Simulation summary

| Crystal | Space group | Case | Method | Remark | Result | observed |
|---|---|---|---|---|---|---|
| CuInSn2O6 | R3, No. 146 | - | PET-OMat-S (machine-learned potential) | - | volume 12.9 Å³ per atom | - |
| Cu2CdHfSe4 | I-42m, No. 121 | uniaxial strain ∥ [001]: +1%, transverse dimensions constant | DFT-HSE06 | - | computed min. direct gap 2.115 eV; total energy per atom referenced to zero strain 0.349 meV atom⁻¹; stress along the uniaxial loading direction (positive for tension) 0.699 GPa | - |
| Li2HgSiSe4 | Ama2, No. 40 | - | DFT-HSE06 | - | formation enthalpy -0.83 eV/atom | - |
| Li7Nb12O24 | P-1, No. 2 | - | DFT-r2SCAN | - | volume 10.9 Å³ per atom | - |
| MnFePdNi | P2/m, No. 10 | - | WC | not the ground state | magnetic moment per atom 1.80 Bohr magnetons per atom | - |
| Cr3WB4 | Pc, No. 7 | +2.4% equibiaxial strain in (001), other strain components zero | DFT-PBEsol | - | mean density of states in a window of roughly ±0.4 eV centred on EF 0.632 states/eV per atom; total energy per atom referenced to zero strain 22.94 meV atom⁻¹; avg. in-plane stress (+ = tension) 16.73 GPa | - |
| MnPd2Li | Fm-3m | - | DFT-PBEsol | - | density 8.325 g/cm^3; mean nearest-neighbour (NN) spacing 2.611 Å; a 6.029 Å; average Li-site bond length (8 nearest neighbors) 2.611 Å | - |
| WNi3 | Pm-3n | - | DFT-r2SCAN | - | volume 11.8 Å³ per atom | - |
| Sr2MgAsPO8 | R3m | - | DFT-r2SCAN | - | volume 12.6 Å³ per atom | - |
| ScTa3O9 | Pnma, No. 62 | - | MACE-MPA-0+D3(BJ) (machine-learned potential) | - | formation enthalpy -3.14 eV/atom | - |
| magnesium sulphide (MgS) | Cmcm, No. 63 | - | DFT (LDA) | - | computed bandgap 2.70 eV | - |
| Mg5OSe4 | Immm, No. 71 | - | DFT-HSE06 | - | computed min. direct gap 2.312 eV; hole effective mass (harmonic mean over directions) 0.464 mₑ | - |
| Zr2Mo2C3N | R-3m, No. 166 | - | SCAN+rVV10 | - | volume 11.5 Å³ per atom | - |
| C8H9N3O2Se2 | P-1, No. 2 | - | rVV10 | - | B0 15 GPa | - |
| NbPt2SSe5 | P3m1, No. 156 | at 3 gigapascals | rev-vdW-DF2 | - | mean density of states in a window of roughly ±0.2 eV centred on EF 0.377 states/eV per atom | - |
| CrNi2 | Fmmm, No. 69 | - | PBEsol+DMFT | - | maximum long-time d-shell magnetic moment in the paramagnetic phase 0.426 Bohr magnetons; maximum equal-time d-shell moment 2.090 Bohr magnetons; mass enhancement m*/m 1.553 | - |
| Sc8SnGe3N2 | Amm2, No. 38 | - | DFT-r2SCAN | - | volume 18.8 Å³ per atom | - |
| FeAlGe | I4mm, No. 107 | - | DFT-r2SCAN | - | vL (polycrystal) 6.428 km/s; aggregate shear-wave velocity VS 3.694 km/s; Debye temperature from elastic constants 520.1 K | - |
| Ba3NiO4 | R-3c, No. 167 | [0001] axis strained uniaxially by +2% | SOGGA11-X | - | largest local magnetic moment (spin contribution) 1.573 Bohr magnetons | - |
| CrHfCN | P2_1/c, No. 14 | - | DFT-PBEsol | doubtful: it relaxed to a cell whose proportions differ from the given one's by over 8% | magnetic moment per atom 0.25 Bohr magnetons per atom | - |
| TaRu2In | Fm-3m | - | OFR2 | doubtful: the average over energy may be far from the value at the Fermi level itself, and can even change the other way | mean density of states in a window of roughly ±0.2 eV centred on EF 0.153 states/eV per atom | - |
| TaPt | Pm-3m | - | MS2 | - | volume 16.5 Å³ per atom | - |
| RbFeF6 | R-3m, No. 166 | lattice parameters set to RbRuF6 values | MS-B86bl | - | largest local magnetic moment (spin contribution) 2.381 Bohr magnetons | - |
| germania (GeO2) | Pbca, No. 61 | - | AM05 | - | computed min. direct gap 2.094 eV | GeO2 (rutile, P42/mnm): band gap 4.68 eV |
| CsHP2MoO9 | P2_1/c, No. 14 | - | DFT-PBEsol | - | formation enthalpy -2.12 eV/atom | - |
| FeCo2Ni2Pt | Amm2 | Amm2 order with 71% unlike pairs | PET-OMat-S (machine-learned potential) | - | volume 11.9 Å³ per atom | - |
| Cd2TeCl2 | P-3m1 | - | r²SCAN+D3(BJ) | - | density 5.386 g/cm^3; mean nearest-neighbour (NN) spacing 2.762 Å; a 4.092 Å; c lattice constant 8.999 Å; average Cd-site bond length (7 nearest neighbors) 3.016 Å | - |
| GdCu2Ge2 | I4/mmm | - | BEEF-vdW | - | magnetic moment per atom 1.39 Bohr magnetons per atom | - |
| Ti5Ir6Al | Immm, No. 71 | - | DFT-HSE06 | - | computed bandgap 0.00 eV | - |
| gallium(III) phosphide (GaP) | Pa-3, No. 205 | lattice parameters set to GaAs values | DFT-r2SCAN | - | polycrystalline shear modulus in the Voigt-Reuss-Hill approximation 51.09 GPa; Hill Young's modulus EH 111.3 GPa; stiffness matrix element C11 115.6 GPa; stiffness matrix element C12 9.94 GPa; stiffness matrix element C44 49.97 GPa | unstrained GaP (F-43m): shear modulus 56.5 GPa, Young's modulus 142 GPa |
| Ba4YSbSe8 | Cmmm, No. 65 | - | DFT-HSE06 | - | computed min. direct gap 0.369 eV | - |
| CBrN | Pmmn, No. 59 | - | DD-r²SCANH | - | computed bandgap 8.68 eV | - |